Computed values

* amorphous Al₂O₃ with 7.2 OH per 100 Å² of surface, reaction O-[C3H9Si]* + MoF6 → O-MoF5* + [C3H9Si]F at a full inhibitor layer of (dimethylamino)trimethylsilane (bound by SiMe3(NMe2) + H* → SiC3H9* + C2H7N; 2.7 per nm²), cell footprint 1.11 nm²: r2SCAN+rVV10 (remark: one patch of a glass that a learned potential made; the slab has a lower form) transition-state Si–F distance (reacting atoms) 2.03 Å, transition-state Mo–O distance (reacting atoms) 1.95 Å, transition-state Si–O distance (reacting atoms) 1.93 Å, transition-state Mo–F distance (reacting atoms) 2.04 Å
* amorphous SiO2 with 4.1 OH per nm², reaction O-[C4H12NSi]* + MoF6 → O-MoF5* + [C4H12NSi]F at a full inhibitor layer of bis(dimethylamino)dimethylsilane (bound by SiMe2(NMe2)2 + H* → SiC4H12N* + C2H7N; 2.1 per nm²), 1.45 nm² cell: r2SCAN+rVV10 (remark: one patch of a glass that a learned potential made; the slab has a lower form) transition-state Si–F distance (reacting atoms) 1.80 Å, transition-state Mo–O distance (reacting atoms) 2.09 Å, transition-state Si–O distance (reacting atoms) 2.09 Å, transition-state Mo–F distance (reacting atoms) 2.09 Å